Computed values

* orthorhombic ScNbSi (Fmmm, No. 69), +1.5% shear, axes [001] and [010]: GGA-PBEsol D(E) averaged from about 0.2 eV below to about 0.2 eV above E_F 0.601 states/eV per atom, ΔE vs. the undeformed cell 0.865 meV/atom, stress in shear 1.075 GPa
* tetragonal ordered InP0.5As0.5 (P-4m2, No. 115), biaxial ε_∥ = +3%, (001) plane: GFN1-xTB (tight binding) ΔE vs. the undeformed cell 8.878 meV/atom, avg. in-plane stress (+ = tension) 1.747 GPa